r²SCAN gives Sb substituting for Si at the Σ5 (310)[001] symmetric tilt grain boundary in fluorite NiSi2 (substituting for Si 1.2 Å from the boundary plane, one solute atom per 0.92 nm²) (remark: not checked against measurements) a segregation energy from a substitutional site in bulk NiSi2 (negative if bound) of -0.92 eV.